gaseous YCl2I⁻, doublet, anion of: dichloroiodoyttrium
functional: ωB97X-D3(BJ)
zero-point energy: 0.061 eV

gaseous Ge(OMe)4⁻, doublet, anion of: tetramethoxygermane
functional: ωB97X-D3(BJ)
zero-point energy: 4.513 eV

gaseous AlH2(AsH3)⁻, singlet, anion of: (arsine)dihydridoaluminium
functional: ωB97X-D3(BJ)
zero-point energy: 0.931 eV
lowest harmonic wavenumber: 64 cm-1
highest harmonic wavenumber: 2245 cm-1

gaseous SiFClI⁻, singlet, anion of: chlorofluoroiodosilyl radical
functional: ωB97X-D3(BJ)
zero-point energy: 0.123 eV

gaseous SiCl(NH3)⁺, singlet, cation of: amminechlorosilicon
functional: ωB97X-D3(BJ)
zero-point energy: 1.113 eV
lowest harmonic wavenumber: 101 cm-1
highest harmonic wavenumber: 3530 cm-1

gaseous AsF⁺, doublet, cation of: arsenic monofluoride
functional: ωB97X-D3(BJ)
zero-point energy: 0.053 eV
harmonic wavenumber: 852 cm-1

gaseous HOCH2CH2OH⁺, doublet, cation of: ethylene glycol
functional: ωB97X-D3(BJ)
zero-point energy: 2.309 eV

gaseous GeCl2(OH)⁻, singlet, anion of: dichloro(hydroxo)germanium
functional: ωB97X-D3(BJ)
zero-point energy: 0.418 eV
lowest harmonic wavenumber: 130 cm-1
highest harmonic wavenumber: 3871 cm-1